Simulation summary

Task: estimate the r2SCAN result for Zr3NbGa2C2 (P3m1) (on the lattice of Zr3NbAl2C2).
Answer: room-temperature resistivity 50.8 uOhm cm

Task: estimate the PBEsol result for Zn2W2NbTa3 (No. 107).
Answer: mean atomic volume 16.1 Å³ per atom

Task: estimate the HSE06 result for Ta2WB6 (R-3m) (remark: without LO-TO splitting).
Answer: highest Γ-point phonon frequency 883 1/cm

Q: What does r2SCAN give for ScRh2PtB (P4/mmm)?
A: The density of electronic states g(E) within roughly 0.4 eV on either side of the Fermi level is 0.139 states/eV per atom.